DFT results

r2SCAN+rVV10 gives SrCaZnSbP (Cmc2_1, no. 36) a Vzz(Sb) of -9.19 ×10²¹ V/m², an electric field gradient asymmetry η at the antimony nucleus of 0.14, a modulus of the antimony nuclear quadrupole coupling e²Qq/h of 121 MHz, a Sb NQR frequency ν_NQR (highest line) of 36.1 MHz, a Vzz(P) of 4.05 ×10²¹ V/m² and an electric field gradient asymmetry η at the phosphorus nucleus of 0.53.